First-principles data

| compound | space group | theory | result |
|---|---|---|---|
| cubic InCu6O8Cl | Fm-3m, #225 | r²SCAN | average Bader charge of Cu 1.21 e; average Bader charge of In 2.01 e; average Bader charge of Cl -0.77 e; average Bader charge of O -1.07 e |
| monoclinic NiZrSc3 | C2/m, #12 | r²SCAN | average Bader charge of Sc 1.10 e; average Bader charge of Zr -1.00 e; average Bader charge of Ni -2.23 e |
| YTi(PO4)2 | C2 | r2SCAN+U | average Bader charge of Y 2.37 e; average Bader charge of Ti 2.14 e; average Bader charge of P 3.89 e; average Bader charge of O -1.54 e |
| tetragonal Sn4AuRh3Ca2 | P-4m2, #115 | r²SCAN | average Bader charge of Ca 1.46 e; average Bader charge of Rh -1.03 e; average Bader charge of Au -0.93 e; average Bader charge of Sn 0.28 e |
| tetragonal Cu2RhY3 | P4/mmm, #123 | r²SCAN | average Bader charge of Y 1.55 e; average Bader charge of Rh -1.79 e; average Bader charge of Cu -1.44 e |
| orthorhombic Fe2YBC | Cmcm, #63 | r²SCAN | average Bader charge of Y 1.81 e; average Bader charge of Fe 0.33 e; average Bader charge of B -0.92 e; average Bader charge of C -1.55 e |
| monoclinic GaBiSr3O6 | P21/c, #14 | r²SCAN | average Bader charge of Sr 1.59 e; average Bader charge of Bi 1.64 e; average Bader charge of Ga 1.96 e; average Bader charge of O -1.40 e |
| Na3TlCl6 | C2 | r2SCAN+rVV10 | average Bader charge of Na 0.88 e; average Bader charge of Tl 1.39 e; average Bader charge of Cl -0.67 e |
| tetragonal Sn3InIr4Y2 | P-4m2, #115 | r²SCAN | average Bader charge of Y 1.85 e; average Bader charge of Ir -1.39 e; average Bader charge of In 0.53 e; average Bader charge of Sn 0.45 e |
| orthorhombic NiNdC2 | Amm2, #38 | r²SCAN | average Bader charge of Nd 1.71 e; average Bader charge of Ni 0.10 e; average Bader charge of C -0.90 e |
| monoclinic Ag3PdCa6 | P21/m, #11 | r²SCAN | average Bader charge of Ca 1.26 e; average Bader charge of Pd -2.08 e; average Bader charge of Ag -1.82 e |
| Ca3Ir2Ge3 | Cmcm | r²SCAN | average Bader charge of Ca 1.38 e; average Bader charge of Ir -1.43 e; average Bader charge of Ge -0.43 e |
| tetragonal NiFe2Cr | I-4m2, #119 | r²SCAN | average Bader charge of Cr 0.62 e; average Bader charge of Fe -0.01 e; average Bader charge of Ni -0.60 e |
| hexagonal Cu2Pd3Sr | P6/mmm, #191 | r²SCAN | average Bader charge of Sr 1.43 e; average Bader charge of Pd -0.49 e; average Bader charge of Cu 0.03 e |
| monoclinic Ca4Sb2O | P21/m, #11 | r2SCAN+rVV10 | average Bader charge of Ca 1.42 e; average Bader charge of Sb -2.09 e; average Bader charge of O -1.48 e |
| monoclinic UKBr5 | C2/c, #15 | r2SCAN+U | average Bader charge of K 0.88 e; average Bader charge of U 2.26 e; average Bader charge of Br -0.63 e |
| Ce5Cu19P12 | P31m | r²SCAN | average Bader charge of Ce 1.58 e; average Bader charge of Cu 0.21 e; average Bader charge of P -0.98 e |
| tetragonal Pb2CuO2H2Cl3 | I41/acd, #142 | r2SCAN+rVV10 | average Bader charge of Pb 1.40 e; average Bader charge of Cu 0.62 e; average Bader charge of O -1.24 e; average Bader charge of H 0.58 e; average Bader charge of Cl -0.70 e |
| tetragonal AlMg4Ba2Ge3 | P-4m2, #115 | r²SCAN | average Bader charge of Ba 1.18 e; average Bader charge of Mg 1.46 e; average Bader charge of Al -1.14 e; average Bader charge of Ge -2.35 e |
| H9Si3N | P-1 | r2SCAN+rVV10 | average Bader charge of N -2.40 e; average Bader charge of H -0.69 e; average Bader charge of Si 2.88 e |
| YCuSc4S8 | R3m | r²SCAN | average Bader charge of Y 2.02 e; average Bader charge of Cu 0.61 e; average Bader charge of Sc 1.88 e; average Bader charge of S -1.27 e |
| orthorhombic CoSmSi2 | Cmcm, #63 | r²SCAN | average Bader charge of Sm 1.53 e; average Bader charge of Co -0.89 e; average Bader charge of Si -0.32 e |
| Zn3Ga3Al2 | P-1 | r²SCAN | average Bader charge of Zn -0.13 e; average Bader charge of Ga -0.30 e; average Bader charge of Al 0.64 e |
| monoclinic ZnIrNi2 | Cm, #8 | r²SCAN | average Bader charge of Ni 0.08 e; average Bader charge of Ir -0.57 e; average Bader charge of Zn 0.42 e |